DFT results

Task: estimate the MACE-MPA-0 (machine-learned potential) result for Fe substituting for Ru (next to 6 Sc and 2 Sn) in Sc2Ru3Sn [P-3m1] (1 in 18).
Answer: substitution energy 0.92 eV

Task: estimate the SG4 result for Ag replacing Mg in Ca$_{2}$MgZn$_{3}$ [#194] (1 in 6).
Answer: density of states within about 0.4 eV of the Fermi level 0.537 states/eV per atom

Task: estimate the r2SCAN+D3(BJ)-ATM result for a neutral vacant Ca site in CaLaGaSi [#38] (28-atom cell).
Answer: density of states within about 0.4 eV of the Fermi level 0.480 states/eV per atom

Q: What does DFT-PBEsol give for an YPd$_{2}$Ga(100) slab [#62] (3.6 Å film)?
A: The surface energy is 1.50 J/m².

Q: What does DFT-HSE06 give for Pb3O4 [Pbam]?
A: The median energy of the optical transitions is 6.611 eV.

Task: estimate the TASK result for Ag replacing Ge in zirconium germanate (ZrGeO$_{4}$) [#88] (1 in 4).
Answer: net spin moment of the cell 0.999 μB and largest spin moment on one atom 0.279 μB

Task: estimate the PET-OMAD-S (machine-learned potential) result for Zr$_{2}$N [#164].
Answer: shear modulus (Hill average) 73.67 GPa, Young's modulus (Hill average) 188.4 GPa, elastic constant C11 271.1 GPa, elastic constant C12 70.10 GPa, elastic constant C13 79.49 GPa and elastic constant C33 279.0 GPa

Q: What does DFT-PBEsol give for Sr$_{2}$BiSbO$_{2}$Te$_{3}$ [#8]?
A: The volume is 27.0 Å³ per atom.

Task: estimate the DFT-HSE06 result for Mn replacing Ni in MgNi$_{2}$ [#227] (1 in 16) (remark: doubtful: the cell isn't fully relaxed).
Answer: substitution energy -2.70 eV

Q: What does DFT-PBEsol give for an orthorhombic dicobalt silicide(110) slab (7.3 Å film)?
A: The surface energy is 2.87 J/m².

Task: estimate the DFT-PBEsol result for a FeRh$_{4}$(001) slab [#139] (9.2 Å film) (remark: not the ground state).
Answer: density of states within about 0.2 eV of the Fermi level 1.655 states/eV per atom, spin polarisation near the Fermi level 3.56 % and largest spin moment on one atom 2.516 μB

Q: What does DFT-PBEsol give for a thin film exposing the (10-10) face of YCuPb (about 8 Å thick, with Ni for the outermost Cu)?
A: The mean distance to the nearest neighbour is 2.698 Å, the height between the outermost atoms is 6.948 Å and the distance from a replaced site to the nearest atom of the rest of the film is 2.588 Å.

Task: estimate the DFT-HSE06 result for Bi replacing vanadium (9-fold site) in SrV$_{3}$O$_{7}$ [#59] (1 in 12).
Answer: computed widest gap near the Fermi level 0.788 eV, computed gap between filled and empty levels 0.689 eV, net spin moment of the cell 10 μB and largest spin moment on one atom 0.786 μB

Task: estimate the OFR2 result for a neutral vacant Pt site (site 3 of 4) in Pt$_{9}$AlSn$_{2}$ [#123] (24-atom cell).
Answer: density of states within about 0.4 eV of the Fermi level 0.449 states/eV per atom

Q: What does DFT-PBEsol give for the (100) surface of Ca2B2SiO7 [P-421m] (7.1 Å film)?
A: The electron affinity is 1.27 eV.

Q: What does HISS+SOC give for Cd replacing Zn in La$_{2}$Zn$_{2}$AsSbO$_{2}$ [#99] (1 in 8)?
A: The computed widest gap near the Fermi level is 0.997 eV and the computed gap between filled and empty levels is 0.997 eV.

Task: estimate the optB88-vdW result for TaMoS$_{2}$Se$_{2}$ [#26].
Answer: density of states within about 0.4 eV of the Fermi level 0.515 states/eV per atom

Task: estimate the DFT-HSE06 result for Mg3ZnGe2O8 [R-3m].
Answer: computed widest gap near the Fermi level 4.385 eV and computed gap between filled and empty levels 4.385 eV

Q: What does rev-vdW-DF2 give for the (10-10) surface of Sc2Zn3Al [P63/mmc] (13.6 Å film)?
A: The computed band gap is 0.00 eV.

Q: What does DFT-PBEsol give for a neutral vacant Pd site in Sr$_{3}$Pd [#63] (24-atom cell, Pd-rich)?
A: The defect formation energy is 1.55 eV.

Q: What does DFT-r2SCAN give for Cd$_{2}$Ge$_{2}$As$_{3}$P [#5]?
A: The mean distance from P to its 4 nearest neighbours is 2.460 Å and the mean distance from As to its 4 nearest neighbours is 2.545 Å.

Q: What does DFT (LDA) give for Ge replacing In (next to 2 P and 2 Te) in AgIn$_{3}$P$_{2}$Te$_{2}$ [#115] (1 in 12) (remark: doubtful: it includes the strain energy of another functional's geometry)?
A: The substitution energy is 1.16 eV.

Task: estimate the MACE-MPA-0 (machine-learned potential) result for Cs$_{5}$CuBi$_{2}$ [#166].
Answer: bulk modulus 13 GPa

Task: estimate the DFT (LDA) result for Co replacing Li in CsLiHgSe$_{2}$ [#119] (1 in 5) (remark: doubtful: it includes the strain energy of another functional's geometry).
Answer: substitution energy 4.08 eV